tetragonal CuGeHf₂ (P4/mmm, no. 123) by DFT (LDA) → calculated electronic band gap 0.00 eV
cubic MnV₄W (F4̄3m, no. 216) by DFT-HSE06 → volume per atom 14.0 A^3/atom
tetragonal HfPd₆TiZn₄ (I4/mmm, no. 139) by DFT-HSE06 → calculated electronic band gap 0.00 eV
orthorhombic CaNi₂SrZn (Imm2, no. 44) by PET-OMat-S (machine-learned potential) → bulk modulus 48 GPa